Computed values

Formula; System; Theory; Remark; Ec (intrinsic, max. path slope, forward) [MV/cm]; Intrinsic switching field from the maximum slope of the energy path, backward [MV/cm]
vacancy-compensated Y-doped Pca2₁ Hf0.5Zr0.5O2, Y on 6.25% of cation sites and vacancies on 1.56% of O sites; (111) film at 0% biaxial strain, one quasi-random Hf15Zr15Y2O63 cell, uniform polarization reversal through the tetragonal structure; LDA; "the same calculation in r2SCAN+rVV10 missed its lab check; real films switch at far lower fields"; 9.5; 8.5
(Mg, Hf)-codoped w-Al0.67Sc0.33N with Mg on 2.08% and Hf on 2.08% of cation sites; stress-free, one quasi-random Al30Sc16HfMgN48 cell, uniform polarization reversal through the layered hexagonal structure; LDA; "the same calculation in r2SCAN+rVV10 missed its lab check; real films switch at far lower fields"; 6.8; 6.0